## BaPdSnSi2 in I4mm
WC+SOC results
density of states within about 0.2 eV of the Fermi level: 0.361 states/eV per atom

## kesterite-type Cu2ZnGeTe4, ε_[100] = -2%, uniaxial
hybrid DFT (HSE06) results
calculated band gap: 0.50 eV

## CsLiGeF6 in P312
DFT (PBEsol) results
static permittivity: 5.6

## Hf3Se4Te2 in P3m1
r2SCAN+D3(BJ) results
lowest optical phonon at the zone centre (negative if imaginary): 17.03 cm⁻¹

## TlCu3SeS in C2/m
HISS results
remark: doubtful: the cell and its end members may not have kept one structure
energy of mixing from TlCu3Se2 and TlCu3S2 in the C2/m structure: 8.520 meV/atom

## InGa5P4As2 in P3m1
MS0 results
energy of formation: -0.35 eV per atom

## Nb3MoRu2 in P4/mmm
hybrid DFT (HSE06) results
bulk modulus: 251 GPa

## ZnTaN2 in I41/amd, on the lattice of MgTaN2
DFT (r2SCAN) results
mean distance to the nearest neighbour: 2.144 Å
mean distance from the Zn site to its 6 nearest neighbours: 2.163 Å

## CuC4N3 in Ima2, at the lattice parameters of AgC4N3
PET-OMat-S+D3(BJ) (machine-learned potential) results
lowest optical phonon at the zone centre (negative if imaginary): 68.42 cm⁻¹

## ZnGeS2 in P3m1
r2SCAN+rVV10 results
mean electron mass: 0.35 electron masses

## stannite Cu2MnSnSe4 in I-42m, +2% biaxial strain in the (001) plane, other dimensions held
DFT (PBEsol) results
lowest optical phonon at the zone centre (negative if imaginary): 58.26 cm⁻¹

## CaTlSbBr2Cl4 in C2
hybrid DFT (HSE06) results
calculated band gap: 3.67 eV

## antimonselite (Sb2Se3), ε_biax = -3% in the (100) plane
SOGGA11 results
calculated smallest direct gap: 0.954 eV
experimental value: unstrained Sb2Se3 (orthorhombic, Pnma): smallest direct gap = 1.17 eV (298 K)

## Ti2HgCl4 in C2/m
rVV10 results
bulk modulus: 21 GPa

## CuGeSbTe in R3m, +3.6% shear strain between [0001] and [11-20]
DFT (LDA) results
density of states within about 0.2 eV of the Fermi level: 0.215 states/eV per atom
mean Fermi velocity: 4.945 10⁵ m/s
energy relative to the unstrained cell: 2.480 meV/atom
shear stress: 0.825 GPa

## LaCoAs in I41md
SevenNet-l3i5 (machine-learned potential) results
energy of formation: -0.88 eV per atom